crystal; symmetry; system; functional; maximum strain on full Li insertion [%]; average lithium insertion voltage [V]; Li insertion capacity [mAh/g]
ThVO4; I41/amd; element: Li; r²SCAN; 2.3; 1.17; 76
Mn2FeNbO6; R3; element: Li; r2SCAN+U; 8.7; 1.74; 74